Q: What does r2SCAN+rVV10 give for the coincidence interface of Si-terminated NiSi2(111) with N-terminated TiN(111) (7:12 heterointerface supercell, azimuthal angle 10.9°, misfit strain of -2.8% and -2.8% accommodated in TiN) (remark: not checked against measurements; an idealized interface; a lower structure may exist)?
A: The work of cleaving inside the NiSi₂, leaving its interfacial layer attached is 2.93 J/m2.

Q: What does r2SCAN-D4//ωB97X-D3(BJ) give for gaseous VO(OMe)2⁻ (triplet, anion of: dimethoxooxovanadium) (remark: the singlet is spin-contaminated, so the true gap may differ much)?
A: The E(singlet) − E(triplet) is 0.10 eV.

Q: What does RPBE//rev-vdW-DF2 give for PF2 adsorbed on Co/Si-terminated CoSi(100) (remark: the same calculation in rev-vdW-DF2 missed its lab check)?
A: The formation energy w.r.t. HF(g) + PH₃(g) + H₂(g) is -1.08 eV.

Q: What does r²SCAN give for a Ga atom (bonded to 4 O; 3.20 Å from the defect) at interstitial H (charge -1; as H on metal; nearest metals Zn at 1.7 Å, In at 1.8 Å, Zn at 2.6 Å, Ga at 3.2 Å and Zn at 3.2 Å) in amorphous indium gallium zinc oxide with an atomic ratio of In:Ga:Zn = 1:1:4 (remark: not checked against measurements; a learned potential made the glass; usually not the lowest form at this charge; without the cell's charged background, about 0.2 eV higher per unit of positive charge; with the core hole its sign may differ)?
A: The Ga 1s XPS binding energy shift (initial-state approximation) referenced to the mean of all Ga sites in the defect-free film is 0.02 eV and the Ga 1s BE shift (initial state only, same atom, defective minus pristine) is -0.01 eV.

Q: What does PBE0-D3(BJ)/SMD//B3LYP-D4 with no outer waters give for the aqueous equilibrium [MoO(O2)2(OH)]⁻ + H2O2 ⇌ [MoO(HO2)(O2)2(H2O)]⁻ (ligand, in any protonation state: peroxide) (remark: not checked against measurements, and ωB97M-V/SMD's mean absolute error on binding constants is 8.1 log units)?
A: The logarithmic equilibrium constant log K at 25 °C is -2.1.

Task: estimate the r²SCAN result for the V_Si–V_O center in disilicon dinitride oxide (space group Cmc2₁) (q = -2) (remark: the vacancy's electrons may be shared out unevenly).
Answer: ⟨q_Bader⟩ over 2 Si atoms at 3.3 Å from the defect centre 3.11 e, Bader charge on a single Si atom at 3.5 Å from the defect centre 3.10 e, ⟨q_Bader⟩ over 2 N atoms at 3.5 Å from the defect centre -2.29 e and Bader charge on a single Si atom at 3.8 Å from the defect centre 3.13 e

Q: What does r²SCAN give for the V_O–C_O center in ordered Hf₀.₅Zr₀.₅O₂ (space group Pc) (polar orthorhombic phase, Hf and Zr in alternate (001) planes, charge 0, on the O site with 2 Zr at 2.03 to 2.16 Å and 1 Hf at 2.13 Å and the O site with 2 Zr at 2.04 to 2.16 Å and 1 Hf at 2.13 Å, atom: O with 2 Hf at 2.09 to 2.15 Å and 1 Zr at 2.10 Å, 2.6 Å from the defect)?
A: The ground-state partial charge on oxygen from Bader analysis is -1.34 e and the defect-induced change in the Bader charge on oxygen is -0.02 e.

Task: estimate the HSE06+rVV10 on r2SCAN+rVV10 geometries result for Al adatom on a free-standing 1H-MoSe₂ monolayer with a V_Se2 column vacancy (top and bottom Se of the same column missing) (remark: not checked against measurements).
Answer: out-of-plane migration barrier through the layer from the landing site 1.27 eV and out-of-plane migration barrier through the layer, starting at the deepest site 1.49 eV